Q: What does HSE06 on r²SCAN+rVV10 geometries give for an unsupported (001) nanosheet comprising 6 cationic layers of m-ZrO2 (P21/c) (27 Å² surface cell, 4 H2O added to each of the top and bottom faces) (remark: the same calculation in r2SCAN+rVV10 missed its lab check)?
A: The γ_surf (mean of both faces, relative to the crystal and free H2O at 0 K) is -0.68 J/m² and the E_ads per H2O on the clean slab (negative if exothermic) is -0.904 eV.

Task: estimate the PBEsol on r²SCAN+rVV10 geometries result for an unsupported (-101) nanosheet comprising 8 cationic layers of m-Hf0.5Zr0.5O2 (P21/c) (alternating Hf/Zr layers, coverage of 2 H2O per 35 Å² surface cell on each side) (remark: the same calculation in r2SCAN+rVV10 missed its lab check).
Answer: γ_surf (mean of both faces, relative to the crystal and free H2O at 0 K) 0.07 J/m² and E_ads per H2O on the clean slab (negative if exothermic) -1.459 eV

Q: What does HSE06 on r²SCAN+rVV10 geometries give for an unsupported (100) nanosheet comprising 6 cationic layers of m-HfO2 (P21/c) (27 Å² surface cell, 4 H2O added to each of the top and bottom faces) (remark: the same calculation in r2SCAN+rVV10 missed its lab check)?
A: The γ_surf (mean of both faces, relative to the crystal and free H2O at 0 K) is -0.62 J/m² and the E_ads per H2O on the clean slab (negative if exothermic) is -1.037 eV.